| crystal | symmetry | case | theory | remark | result |
|---|---|---|---|---|---|
| Hf₂N₃Ti₂ | P1̄ | neutral Ti self-interstitial (Tiᵢ), 35-atom cell | DFT (PBEsol) | - | density of states within about 0.4 eV of the Fermi level 0.432 states/eV per atom |
| Au4In5Sn3 | Fmm2 | - | SOGGA | - | density of states within about 0.4 eV of the Fermi level 0.338 states/eV per atom |
| MgRh₂Ta | P4/mmm | Nb at the Ta position (Nb(Ta)), 1 in 8 | DFT (PBEsol) | - | density of states within about 0.4 eV of the Fermi level 0.619 states/eV per atom |
| BaMg6Ag2Au2 | Amm2 | - | vdW-DF3-opt1 | - | density of states within about 0.4 eV of the Fermi level 0.511 states/eV per atom |
| TiMoB4 | P6/mmm | neutral Mo vacancy, 24-atom cell | r2SCAN-L | - | density of states within about 0.4 eV of the Fermi level 0.300 states/eV per atom |
| Ag11CuSn3Sb | Pmm2 | - | HSE12s | - | density of states within about 0.4 eV of the Fermi level 0.229 states/eV per atom |
| A15 SnV₃ | - | - | DFT (PBEsol) | - | density of states within about 0.4 eV of the Fermi level 1.371 states/eV per atom |
| NbTi5Si6 | Immm | neutral N interstitial, 24-atom cell | DFT (PBEsol) | - | density of states within about 0.4 eV of the Fermi level 0.573 states/eV per atom |
| MoNbSe₄ | R3m | - | r2SCAN+D3(BJ) | - | density of states within about 0.4 eV of the Fermi level 0.391 states/eV per atom |
| Cu2PdCo4Ni | P4/mmm | - | DFT-LDA | - | density of states within about 0.4 eV of the Fermi level 1.217 states/eV per atom; spin polarisation near the Fermi level -64.66 %; largest spin moment on one atom 1.634 μB |
| CaIrGa3 | I4mm | neutral Ga vacancy (5-fold site), 25-atom cell | HSE06 hybrid DFT | - | density of states within about 0.4 eV of the Fermi level 0.388 states/eV per atom |
| HgPbSn₂Te₄ | Pmmm | Sb at the Sn position (Sb(Sn)), 1 in 8 | r2SCAN meta-GGA | doubtful: the cells may differ in a second way, such as a distortion that only some of them made, so their differences needn't come from the stated change | density of states within about 0.4 eV of the Fermi level 0.248 states/eV per atom |
| As₃Ti₄ | I4̄3d | Sc at the Ti position (Sc(Ti)), 1 in 16 | DFT-LDA | - | density of states within about 0.4 eV of the Fermi level 0.797 states/eV per atom |
| AgAu₂CaIn₃Y₂ | Imm2 | - | r2SCAN+SOC | - | density of states within about 0.4 eV of the Fermi level 0.400 states/eV per atom |
| Al₁₂Mn | Im3̄ | Co at the Mn position (Co(Mn)), 1 in 4 | optB88-vdW | - | density of states within about 0.4 eV of the Fermi level 0.308 states/eV per atom |
| SZr | P4/nmm | Sc at the Zr position (Sc(Zr)), 1 in 16 | DFT (PBEsol) | - | density of states within about 0.4 eV of the Fermi level 0.587 states/eV per atom |